Simulation summary

r²SCAN+D3(BJ) predicts that TiPtS<sub>3</sub>Te in #8 has a volume of 21 Å³/atom. HSE06 gives Ti<sub>W</sub> (q = 0) in TiTaWMo in #216 (supercell of 32 atoms) a density of states within about 0.4 eV of the Fermi level of 0.973 states/eV per atom. r2SCAN gives Li<sub>i</sub> (q = 0) in ordered AlAs<sub>0.8</sub>Sb<sub>0.2</sub> in #44 (supercell of 30 atoms) a largest shift of a host atom of 0.082 Å. vdW-DF2 predicts that CoPdNi<sub>2</sub>Te<sub>6</sub> in #146 has a density of states within about 0.4 eV of the Fermi level of 0.633 states/eV per atom. HSE06 gives C<sub>O</sub> (3-fold site) in CaPt<sub>2</sub>AuO<sub>6</sub> in #12 (site fraction 1/18) a density of states within about 0.4 eV of the Fermi level of 0.210 states/eV per atom. mTASK gives the (110) surface of Zr<sub>3</sub>Pd<sub>2</sub>In in #123 (thickness t = 8.9 Å) a calculated band gap of 0.0 eV. r2SCAN predicts that N<sub>C</sub> (q = 0) in Al<sub>4</sub>CN<sub>2</sub>O in #121 (40-atom host supercell, chemical potentials taken from the elemental phases) has a formation energy of -1.3 eV. LDA predicts that SnZnCrSe<sub>4</sub> in #74 has a density of states within about 0.4 eV of the Fermi level of 0.338 states/eV per atom, a spin polarisation near the Fermi level of 24.07 % and a largest spin moment on one atom of 3.345 μB. r2SCAN gives Se<sub>P</sub> (next to 3 Hf and 3 Zr) in ordered Hf<sub>0.25</sub>Zr<sub>0.75</sub>Sb<sub>0.5</sub>P<sub>0.5</sub> in #156 (site fraction 1/8) a density of states within about 0.4 eV of the Fermi level of 0.275 states/eV per atom. r2SCAN predicts that V<sub>Pb</sub> (q = 0) (site 2 of 2) in ordered Cs<sub>0.5</sub>Na<sub>0.5</sub>PbBr<sub>3</sub> in #146 (40-atom host supercell, chemical potentials taken from the elemental phases) has a formation energy of 4.1 eV. r2SCAN gives Si<sub>O</sub> (next to 1 Sn) in Ruddlesden-Popper barium orthostannate in #139 (site fraction 1/20) a substitution energy of 8.1 eV. PET-OMat-S (machine-learned potential) gives CaRh<sub>2</sub>Ge<sub>2</sub> in #129 (remark: without LO-TO splitting) a highest zone-center phonon of 252 cm-1. r2SCAN gives Ga<sub>Al</sub> (next to 6 Al, 2 Pt and 6 Ru) in Ru<sub>3</sub>PtAl<sub>4</sub> in #47 (site fraction 1/16) a density of states within about 0.4 eV of the Fermi level of 0.491 states/eV per atom. OFR2 gives Zn<sub>Sn</sub> in ScPt<sub>2</sub>Sn in #194 (site fraction 1/8) a density of states within about 0.4 eV of the Fermi level of 0.456 states/eV per atom. PET-MAD-S 1.6 (machine-learned potential) gives Y<sub>2</sub>Rh<sub>2</sub>Zn in #71 a bulk modulus of 108 GPa. PBEsol gives the (110) surface of Heusler TaCo<sub>2</sub>Al (thickness t = 6.2 Å) a surface energy of 2.4 J/m2. HSE06 predicts that Mg<sub>3</sub>RuPd<sub>2</sub>InGe<sub>2</sub> in #38 has a density of states within about 0.4 eV of the Fermi level of 0.338 states/eV per atom, a shear modulus (Hill average) of 37.75 GPa, a Young's modulus (Hill average) of 101.1 GPa, a highest zone-centre vibration of the computed cell of 293.5 cm⁻¹, a Poisson's ratio (Hill average) of 0.339 and a longitudinal speed of sound in a polycrystal of 4.669 km/s. r2SCAN predicts that Ni<sub>Pd</sub> (site 1 of 4) in Pd<sub>9</sub>CuSn<sub>2</sub> in #123 (site fraction 1/18) has a density of states within about 0.4 eV of the Fermi level of 0.674 states/eV per atom, a spin polarisation near the Fermi level of -14.88 %, a net spin moment of the cell of 1.992 μB and a largest spin moment on one atom of 1.095 μB. r2SCAN gives the (100) surface of Pt2Pd3Zn2 in C2/m (13.1 Å film) a density of states within about 0.2 eV of the Fermi level of 0.742 states/eV per atom. r2SCAN gives the (10-11) surface of lanthanum yttrium oxide in #191 (thickness t = 12.1 Å) a surface energy of 0.8 J/m2. LDA+U predicts that Rb<sub>3</sub>RhF<sub>6</sub> in #2 has a calculated widest gap near the Fermi level of 2.028 eV and a calculated gap between filled and empty levels of 2.028 eV. HSE06 predicts that the (100) surface of ordered Cd<sub>0.5</sub>Zn<sub>0.5</sub>S in #31 (thickness t = 3.9 Å) has a surface energy of 0.3 J/m2. r2SCAN gives V<sub>Pt</sub> (q = 0) (site 3 of 4) in Zr<sub>2</sub>NbPt<sub>9</sub> in #123 (24-atom host supercell, chemical potentials taken from the elemental phases) a formation energy of 2.1 eV. SevenNet-0 (machine-learned potential) predicts that the (110) surface of CaZn in #221 (thickness t = 20.4 Å) has a surface energy of 0.5 J/m2.